At the RPBE level, trigonal Na2PO8Cl (P3) (remark: doubtful: it relaxed to a cell whose proportions differ from the given one's by over 8%) shows a volume of 24.0 Å³ per atom.
At the DFT (LDA) level, cubic SnS2 (Fd-3m) shows a volume of 22.3 Å³ per atom.
According to SevenNet-l3i5 (machine-learned potential), GdAgPb (P63/mmc) has a volume of 25.7 Å³ per atom.
At the SevenNet-0 (machine-learned potential) level, Ge4N4OS (Cm) shows a volume of 15.0 Å³ per atom.